| formula | space group | method | remark | result |
|---|---|---|---|---|
| orthorhombic MnFe₂Ge₂ | Pmma | r2SCAN | metallic, and in good metals electrons carry most of the heat | K/μ 1.57; compressional wave velocity 5.28 km/s; transverse wave speed cT 3.10 km/s; mean sound velocity vm 3.43 km/s; Debye temperature 423 K; minimal lattice thermal conductivity (k_min) 1.1 W/mK |
| tetragonal YAsSe | I4/mmm | r2SCAN | - | position of the reflectivity dip 480 nm; reflectivity at the bottom of the spectral dip 21 % |
| SrNiBi3 | Pmn21 | r²SCAN+rVV10 | - | ωp 3.59 eV; Fermi velocity vF (rms) 5.11 ×10⁵ m/s; ρ·λ 21.5 ×10⁻¹⁶ Ω m²; plasma frequency along the direction where it is lowest 3.32 eV; ħω_p (max) 3.80 eV; electrical resistivity times electron mean free path (ρ·λ) for transport along the best axis 18.7 ×10⁻¹⁶ Ω m² |
| triclinic MnSb₃(PO₄)₆ | P1 | r²SCAN+U | - | net magnetization 0.12 Bohr magnetons per atom |
| orthorhombic Sr₂BiAlTe₅ | Cmc2₁ | r²SCAN+rVV10 shifted to the HSE06 gap | - | theoretical absorption onset relative to the band gap 0.26 eV; direct absorption edge (α = 10 μm⁻¹) 2.42 eV; α_dir(589 nm) 1.8 per μm; ideal solar conversion efficiency of a 0.5 micron thick PV cell without phonon-assisted absorption 19.7 % |
| monoclinic Ba₃Cu₂Au₄ | C2/m | r2SCAN | - | ωp 3.88 eV; Fermi velocity vF (rms) 7.10 ×10⁵ m/s; ρ·λ 24.0 ×10⁻¹⁶ Ω m²; plasma frequency along the direction where it is lowest 3.02 eV; ħω_p (max) 4.27 eV; electrical resistivity times electron mean free path (ρ·λ) for transport along the best axis 20.3 ×10⁻¹⁶ Ω m² |
| monoclinic Mn₂(SO₄)₃ | C2/c | r²SCAN+U | - | zz component of the Mn electric-field-gradient tensor in its principal axis system 1.41 ×10²¹ V/m²; electric field gradient asymmetry η at the manganese nucleus 0.85; absolute value of the nuclear quadrupole coupling constant of manganese 11.3 MHz; highest ν_NQR(Mn) 3.06 MHz |
| orthorhombic CaCuGa₄ | Cmcm | r2SCAN | - | C_abs/V of a small sphere in water (400–700 nm) 11 μm²/μm³; C_abs/V of a small sphere in water (700–1350 nm) 2.9 μm²/μm³ |
| La8NiSn2 | C2/m | r2SCAN | - | volume per atom 31.2 Å³/atom |
| Zn2CoTa2O8 | C2/c | r²SCAN+U | - | VB effective density of states at room temperature 1.5e+20 cm⁻³; VB1–VB2 splitting in the spin channel of the VBM 0.10 eV; energy distance to the opposite-spin VBM 0.31 eV |
| monoclinic La₆Bi₃Sb₂Te | C2/m | r²SCAN+rVV10 | - | modulus of rigidity 32.1 GPa; Young's modulus of elasticity 80.9 GPa; lateral contraction ratio ν 0.26; density ρ 7.16 g/cm^3; bulk modulus under hydrostatic loading 56.2 GPa; A^U 1.7 |
| CsPbRhF6 | Imma | r2SCAN | - | volume per atom 18.2 Å³/atom |
| monoclinic C₁₅H₂₀BrNO₃ | P2₁ | HSE06 | - | theoretical direct band gap 4.64 eV; theoretical energy gap including spin-orbit interaction 4.61 eV |
| hexagonal LaFeNi₄ | P6̄m2 | r²SCAN with spin–orbit coupling | - | magnetic anisotropy constant K -1.19 MJ/m³; E_MAE -0.16 meV per magnetic atom; spin part of the magnetisation 0.57 T |
| monoclinic Ag₃NbBr₂Cl₆ | C2/m | r²SCAN+rVV10 | - | hole effective mass mh* at 9° from the (100) normal 0.52 mₑ; hole mass along the b-axis 1.4 mₑ; hole effective mass mh* at 9° from [001] 2.8 mₑ |
| triclinic C₅H₆AgClN₂O₄ | P1̄ | r²SCAN+rVV10 | - | stiffness matrix element C24 -0.7 GPa; stiffness matrix element C25 -3.0 GPa; stiffness matrix element C26 -6.7 GPa; stiffness matrix element C34 -0.6 GPa; stiffness matrix element C35 -8.0 GPa; stiffness matrix element C36 -1.1 GPa |